alpha-Al2O3, As substituting for Al, charge +1, spin 1/2, about C3 symmetry, nucleus: Al with 6 O at 1.82 to 1.99 Å, 2.86 Å from the atom with the most spin, mean of 3 alike; hybrid DFT (HSE06) (remark: this charge is never the stable one); e²qQ/h of ²⁷Al -2.53 MHz; asymmetry parameter η 0.57; Voronoi spin population of the atom -0.001 electrons; Ns↑ − Ns↓ in the atom's PAW sphere -0.001 electrons; p-projected spin magnetization within the atom's PAW sphere -0.001 electrons
wurtzite AlN in #186, As substituting for N, charge +1, spin 1/2, about C3v symmetry, nucleus: Al with 3 N at 1.85 to 1.88 Å and 1 As at 2.27 Å, 2.27 Å from the atom with the most spin, mean of 3 alike; r2SCAN on HSE06 geometries; e²qQ/h of ²⁷Al 6.31 MHz; Voronoi spin population of the atom 0.011 electrons